Calculated properties

KGa₂AsS₂ [No. 115] by G0W0 with spin-orbit coupling -> calculated band gap 2.33 eV
NiPt₂Sb₃ [No. 194] by DFT-r2SCAN -> volume 19.6 A^3/atom
Sr₈Ag₇Cu(AsO₄)₈ [No. 5] by an optimally tuned hybrid (PBE-based) -> tuned short-range exact-exchange admixture 34.7 %, WF spread Ω for the orbital used to tune the hybrid 0.89 Å²
Y2Ru2Sn [Immm], (011) surface by DFT-r2SCAN -> work function Φ 4.08 eV
Ta₂WO₃ [No. 123] by DFT-r2SCAN -> volume 12.2 A^3/atom
CsBa₆ScRu₄O₁₈ [No. 156] by r2SCAN+rVV10 -> magnetic moment 0.00 μ_B/atom
Pb3HfO8 [P-421m], (110) surface, on: anion by DFT-r2SCAN -> ΔE_H* (anion site) -2.38 eV
Ag₁₄Te [No. 129] by r2SCAN+rVV10 -> B0 101 GPa
InGa14SbO24 [P1] by r2SCANh -> formation enthalpy -2.00 eV atom⁻¹
ordered GeTe₀.₇₅Se₀.₂₅ [No. 156] by DFT-r2SCAN -> formation enthalpy -0.10 eV atom⁻¹
dititanium trioxide (Ti₂O₃) [No. 71], (103) slab, on: cation, u: Ti 2.5 by r2SCAN+U with 2.5 eV on Ti (remark: with the H2O split) -> H₂O adsorption energy (ΔE_ads) at a cationic metal or metalloid center -0.98 eV, cation-site adsorption energy of CO relative to that of H₂O 0.24 eV
K₂LiVO₄ [No. 12] by DFT-r2SCAN -> self-trapping energy of the electron polaron 0.95 eV, separation between the self-trapped electron level and the bottom of the conduction band 2.10 eV, V-centered electron polaron level depth 2.10 eV
Ta₁₀C₉ [No. 12] by DFT-r2SCAN -> volume 11.6 A^3/atom
CsPt3S4 [P6/mmm], (0001) surface by DFT-PBEsol -> work function Φ 4.03 eV
CsPt₄ [No. 194] by DFT-r2SCAN -> density ρ 9.88 g/cm³, decomposition energy ΔEd (compound minus competing phases) 141 meV atom⁻¹, atomization energy per atom 4.72 eV atom⁻¹, D(EF) 0.94 per eV per atom
Ir₃Si₄ [No. 62] by DFT-r2SCAN -> formation enthalpy -0.47 eV atom⁻¹
Ca₂NiCuAs₂ [No. 187] by DFT-HSE06 -> density ρ 4.92 g/cm³
Ba₂CaCu₂Si₂ [No. 166] by r2SCAN+rVV10 (remark: the magnetic order is undecided) -> maximum local moment m_max 0.02 μ_B, magnetisation μ0M 0.02 T, Fermi-level spin polarization magnitude 16 %
IrAl₂ [No. 225] by DFT-r2SCAN -> modulus of rigidity (G) 46 GPa, Young modulus 126 GPa
In4AlAs5 [R3m], (11-20) surface by r2SCAN+rVV10 -> ionization potential (IP) 5.21 eV
Sn₂GeO₆ [No. 113] by DFT-HSE06 -> volume 11.1 A^3/atom
Cu₁₈MnIn₉Ga₇HfO₃₆ [No. 156] by DFT-r2SCAN (remark: or more) -> hole effective mass in the heaviest direction 50 m₀
Hf₂Zr₆N(112̄0) [No. 164] by DFT-r2SCAN -> work function Φ 3.15 eV
Bi4InTe7 [P-3m1] by r2SCAN+rVV10 -> calculated band gap 0.00 eV